{"compound": "C on N's site near the interface of SiO2 on the polar faces of GaN", "system": "3.9 Å into the GaN from interface 1, the Ga face, (0001), of GaN against SiO2", "method": "r2SCAN meta-GGA", "remark": "one site in one model; one charge is only metastable; the same calculation in HSE06 missed its lab check", "transition level above valence band of GaN (+1/0) [eV]": -0.17}